Calculated properties

Within DFT-r2SCAN, Cs2KOsO6 in P4mm is found to have a ΔEf of -1.38 eV/atom.

AgPbI3 in R-3 was studied in r2SCAN+rVV10, where its average volume per atom equals 37.1 Å³/atom.

Within r2SCANh, ordered Ba0.5Sr0.5S in R-3m is found to have a ΔEf of -2.47 eV/atom.

CsCl-type InSb in Pm-3m was studied in DFT-r2SCAN, where its total magnetic moment per atom equals 0.00 μ_B/atom.

CuSi(OH)6 in P1 was studied in r2SCAN+rVV10, where its ΔEf equals -1.40 eV/atom.

Within r2SCAN+rVV10, Na2PdAs2 in P21/c is found to have a total magnetic moment per atom of 0.00 μ_B/atom.

Ga2CrSe4 in I-4 was studied in DFT-PBE, where its largest atomic magnetic moment equals 3.32 μ_B, its saturation magnetisation μ_0M_s equals 0.00 T, its magnitude of the spin polarization at the Fermi level equals 0.0 % and its E(lowest non-FM order) − E(FM) equals -12 meV per magnetic atom.

AsCl2F in P212121 was studied in r2SCAN+rVV10, where its average volume per atom equals 23.4 Å³/atom.

Within r2SCAN+U+rVV10, Sr3Mn2O5(OH)2 in C2 is found to have a largest atomic magnetic moment of 3.15 μ_B, a saturation magnetisation μ_0M_s of 0.00 T and an E(lowest non-FM order) − E(FM) of -45 meV per magnetic atom.

Li2PtSb2 in I41/amd was studied in r2SCAN+rVV10, where its ρ_calc equals 7.72 g/cm^3, its energy above the convex hull of competing phases equals 47 meV/atom, its atomisation energy per atom equals 3.60 eV/atom and its density of states at the Fermi level equals 0.15 per eV per atom.

Within DFT-r2SCAN, Rb2GaTa3O10 in Cm is found to have a total magnetic moment per atom of 0.00 μ_B/atom.

ordered DyOI0.5Br0.5 in Pmma was studied in DFT-PBE, where its ρ_calc equals 6.05 g/cm^3.

Within DFT-HSE06, CdInAlTe4 in P3m1 is found to have a ΔEf of -0.46 eV/atom.

K2NiCoF6 in P4/mmm was studied in r2SCAN+U, where its largest atomic magnetic moment equals 2.62 μ_B, its saturation magnetisation μ_0M_s equals 0.00 T and its E(lowest non-FM order) − E(FM) equals -62 meV per magnetic atom.

Mg3PoSe2 in Cc was studied in r2SCAN+rVV10, where its average volume per atom equals 29.1 Å³/atom.

Within DFT-r2SCAN, ZrTiNi in Cmcm is found to have an average volume per atom of 16.4 Å³/atom.

magnesium indium telluride (MgIn2Te4) in R-3m was studied in r2SCAN+rVV10, where its calculated energy gap equals 0.60 eV.

GdYB4C4 in P4/m was studied in DFT-r2SCAN, where its ΔEf equals -0.52 eV/atom.

Li4OsTaO7 in P1 was studied in DFT-r2SCAN, where its calculated energy gap equals 1.45 eV.

Within DFT-r2SCAN, magnesium tin nitride (MgSnN2) in R-3m is found to have an average volume per atom of 11.2 Å³/atom.

CuTaW2S6 in P63/mcm was studied in DFT-PBE, where its calculated energy gap equals 0.92 eV.

Within DFT-r2SCAN, CsPbBi in Pc is found to have a ΔEf of -0.42 eV/atom.

Within DFT-PBE, Cr3Co3GeAs2 in P-62m is found to have an average volume per atom of 13.0 Å³/atom.

magnesium iodide (MgI2) in P63mc was studied in r2SCAN+rVV10, where its total magnetic moment per atom equals 0.00 μ_B/atom.